Simulation summary

uncoated NiAl(110) substrate, ordered monolayer of the thiol C11H22S (R-SH → RS* + ½ H2, R = undec-10-enyl), 3.46 molecules per nm², 2 per cell by rev-vdW-DF2 (remark: this kind of calculation missed its lab check) → z_max(molecules) − z_max(uncoated surface), excluding H atoms 10.1 Å
Si dangling bond backed by two O and one Si near the SiO2/Si(111) interface, 1.4 Å into the amorphous SiO2 from interface 1, total charge 0, reaction: Si-H + H2O → Si-OH + H2 by RPBE + transition-state theory with a kT/h prefactor (remark: one path at one site in one model; not checked against measurements) → lg(kf/s⁻¹), ZPE-corrected, at 125 °C -5.2, lg(kf/s⁻¹), ZPE-corrected, at 400 °C 2.4, log10 k_−1 (k_−1 in s⁻¹, reverse step, ZPE-corrected) at 125 °C -11.7, log10 k_−1 (k_−1 in s⁻¹, reverse step, ZPE-corrected) at 400 °C -1.4
cubic Sc2O3 (Ia-3), interstitial Pt, with the pure elements as reservoirs by DFT-HSE06 (remark: a lower state may be missing; the guest may have taken a host atom's site; a hybrid suits this metal reservoir poorly; not checked against measurements) → defect formation energy at the valence band maximum (q = -2) 14.62 eV
β-Si3N4(0001) slab functionalized with F (6.0 nm⁻²) and NH (6.0 nm⁻²), with HF subsequently adsorbed at 4.0 nm⁻², removal of one surface atom as NH3(g), 1.50 nm² cell by RPBE//r2SCAN+rVV10 (remark: not checked against measurements; a rebuilt layer, which a real surface needn't reach; an upper bound) → E_rem, lowest value among the sites found, any ligands sourced from the surface 0.65 eV
tetragonal SrTiO3 (I4/mcm), Tc(Ti), net spin 1 μB at charge +2 and 2 μB at charge +1 by HISS (remark: depends on the cell's size; may include a distortion of the host itself; such values missed their lab check) → Franck–Condon relaxation energy in charge state +2 after a vertical transition from charge state +1 1.01 eV, Huang–Rhys factor in charge state +2, starting from the geometry of charge state +1 18, effective phonon energy ħΩ in charge state +2, along the +2/+1 configuration coordinate 47 meV, Franck–Condon relaxation energy in charge state +1 after a vertical transition from charge state +2 1.05 eV, Huang–Rhys factor in charge state +1, starting from the geometry of charge state +2 19, effective phonon energy ħΩ in charge state +1, along the +2/+1 configuration coordinate 47 meV
diffusion of the pair of substitutional Cl and a vacancy on Al sites along the (211) twin boundary in θ-CuAl2 by RPBE (remark: not checked against measurements) → energy of the defect at the boundary minus that of the same defect in bulk CuAl2 -0.51 eV
hydroxylated wurtzite ZnO(0001), with 5.6 bridging OH per nm², ordered monolayer of the aminosilane C10H17NSi (O-H* + R-SiMe2(NMe2) → O-SiMe2R* + HNMe2, R = phenyl) by rev-vdW-DF2 (remark: not checked against measurements; the polar slab has an unscreened field; a small difference, which magnifies errors; at one density or more, includes a rearrangement of the surface) → differential reaction energy per molecule from 2.22 to 2.77 molecules/nm² (negative = favorable) -0.5 eV
O at an interstitial site in amorphous In-Ga-Zn oxide (In:Ga:Zn = 5:1:6 at. ratio), mean over sites by DFT-HSE06 (remark: a learned potential made the glass; not checked against measurements; it may sooner change its charge at some sites; a lower hop is often missed) → lowest single-hop barrier (charge -2, the spare oxide ion moves on) 0.76 eV
the reaction MoCp(CO)2(NO)* → MoCp(CO)2* + NO* on Mo(110) precovered with 4.6 NH per nm², 1.75 nm² cell by RPBE//rev-vdW-DF2 (remark: the saddle has no imaginary mode on a rigid slab; a lower path, on which other bonds change too, may exist) → Ea,app (from the gas-phase reactant) -1.73 eV, ETS(covered) − ETS(clean), both relative to the gas phase 1.22 eV
gaseous MoMeF4, name: tetrafluoro(methyl)molybdenum by G0W0@ωB97X-D3(BJ)//ωB97X-D3(BJ) (remark: not checked against measurements) → ionisation energy of occupied level 7, counted from the highest, degenerate levels grouped 14.9 eV, ionisation energy of occupied level 8, counted from the highest, degenerate levels grouped 15.4 eV, ionisation energy of occupied level 9, counted from the highest, degenerate levels grouped 15.8 eV, ionisation energy of occupied level 10, counted from the highest, degenerate levels grouped 15.9 eV, ionisation energy of occupied level 11, counted from the highest, degenerate levels grouped 16.1 eV, ionisation energy of occupied level 12, counted from the highest, degenerate levels grouped 16.4 eV
Ga at the Si site near the SiO2-on-GaN polar-face interfaces, 2.0 Å into the amorphous SiO2 from interface 2, the N face, (000-1), of GaN against SiO2, at a site bonded to 1 N + 3 O by HISS (remark: one site in one model; involves a charge at which the stack's own anions bond to each other; the same calculation in HSE06 missed its lab check) → effective correlation energy U_eff at charge state 0 1.16 eV
pristine m-HfO2(001), ordered monolayer of the carboxylic acid C7H5F9O2 (R-COOH → RCOO* + H*, R = 1H,1H,2H,2H-perfluorohexyl, H* on a surface anion), 1.9 molecules per nm², 1 per cell by rev-vdW-DF2 (remark: not checked against measurements; the surface may rebuild to a lower form; includes a rearrangement of the surface) → ΔE_rxn per molecule (vs uncoated surface + gas, negative if favourable) -3.30 eV, reaction energy per unit area relative to the uncoated surface and gas-phase molecules (negative = favorable) -6.3 eV/nm²
surface reaction Ru(chd)(CO)3* -> Ru(cyclo[CH2CHCHCHCHCH])(CO)3* + H* on the (10-15) surface of Ru precovered with 5.9 NH per nm², 1.69 nm² cell, chd: 1,3-cyclohexadiene by RPBE//rev-vdW-DF2 (remark: the layer rearranges into a higher form than its reference, and a lower one may exist; an adsorbed state may be short-lived; the search may have missed a lower arrangement of the layer; DFT didn't follow the whole path) → ETS − EIS, with the adsorbed reactant as initial state 1.60 eV
amorphous indium tungsten oxide (In:W = 5:1 in atomic ratio) with interstitial hydrogen by DFT-r2SCAN (remark: a learned potential made the glass; not checked against measurements) → SD over sites of the lowest one-hop proton transfer barrier to another O, charge state +1 0.33 eV
surface reaction SiH2(CH3)2_ads → SiH(CH3)2_ads + H_ads on single-crystal Ni(111) by harmonic transition-state theory on RPBE//rev-vdW-DF2 (remark: it probably has a faster way to split; no saddle was found on the path; the reactant is unbound in this method, so this means little) → log10 of the forward rate constant in s⁻¹ at 200 °C 12.9, log10 of the forward rate constant in s⁻¹ at 300 °C 13.0, log10 of the forward rate constant in s⁻¹ at 400 °C 13.1
amorphous In2O3 (a-In2O3), In atom (with a share of the trapped electrons; neighbours O at 2.08, 2.20, 2.23 and 2.27 Å; nearest metal In at 3.09 Å; 1.98 Å from the defect) at an O vacancy (charge 0; the missing O was bonded to 4 In; nearest metals In at 1.7 Å, In at 2.0 Å, In at 2.3 Å, In at 2.7 Å and In at 3.4 Å) by LAK on r2SCAN geometries (remark: such values missed their lab check, which had only other elements; a learned potential made the glass) → ¹¹⁵In quadrupolar coupling constant C_Q -140 MHz, ηQ 0.88